Computed values

formula	symmetry	case	functional	lowest optical phonon at the zone centre (negative if imaginary) [cm⁻¹]
Y2LuAlO	P4/mmm	at 15 GPa	MACE-MPA-0 (machine-learned potential)	101.4